Computed values

At the DFT-PBEsol level, C9 Si4 Sn3 (P3m1) shows an E$_{f}$ of 1.00 eV atom⁻¹.
At the PET-OMat-S+D3(BJ) (machine-learned potential) level, Bi1 P1 Se1 Te2 (R3m) shows an E$_{f}$ of -0.06 eV atom⁻¹.
According to DFT-PBEsol, the magnesium thallium aluminum chloride Mg$_{2}$TlAlCl$_{8}$ (Cmmm) has an E$_{f}$ of -1.50 eV atom⁻¹.
According to PBE+D3(BJ), As1 Cd2 I1 (R3m) has an E$_{f}$ of -0.27 eV atom⁻¹.
According to vdW-DF-C09, the lithium scandium oxide LiScO$_{2}$ (P6$_{3}$/mmc) has an E$_{f}$ of -3.10 eV atom⁻¹.
According to DFT-PBEsol, the hafnium vanadium titanium oxide Hf$_{2}$VTiO$_{8}$ (C222) has an E$_{f}$ of -3.08 eV atom⁻¹.
At the DFT (LDA) level, the strontium zirconium niobium oxide Sr$_{2}$ZrNbO$_{6}$ (P4/mmm) shows an E$_{f}$ of -3.55 eV atom⁻¹.
At the DFT-PBE level, the gold scandium iodide AuScI$_{4}$ (C2/m) (remark: doubtful: it includes the strain energy of another functional's geometry) shows an E$_{f}$ of -0.91 eV atom⁻¹.
According to MACE-MPA-0 (machine-learned potential), the zirconium titanium selenide ZrTiSe$_{4}$ (Pmmn) has an E$_{f}$ of -1.11 eV atom⁻¹.
According to DFT-PBE, intermetallic Ti$_{3}$W$_{2}$Al$_{11}$ (P4mm) has an E$_{f}$ of -0.28 eV atom⁻¹.
According to DFT-PBEsol, the indium gallium aluminum phosphide In$_{3}$Ga$_{2}$AlP$_{6}$ (P3m1) has an E$_{f}$ of -0.30 eV atom⁻¹.
Measurements on PbTiO3 (P4mm) find a formation enthalpy of -1145.2 kJ/mol (tetragonal, 298 K). According to DFT (LDA), tetragonal PbTiO$_{3}$ has an E$_{f}$ of -2.59 eV atom⁻¹.
At the PET-MAD-S 1.6 (machine-learned potential) level, Ta5NbC3 (Cm) shows an E$_{f}$ of -0.71 eV atom⁻¹.
According to DFT-PBE, Ge2 O6 Ti1 Zr1 (Pmm2) has an E$_{f}$ of -2.23 eV atom⁻¹.
At the DFT-PBEsol level, Cd4 S1 Se1 Te2 (Pmm2) (remark: doubtful: it includes the strain energy of another functional's geometry) shows an E$_{f}$ of -0.34 eV atom⁻¹.
At the DFT-PBEsol level, GeCo (Pm-3m) (spins ferromagnetic) (remark: doubtful: it includes the strain energy of another functional's geometry) shows an E$_{f}$ of -0.06 eV atom⁻¹.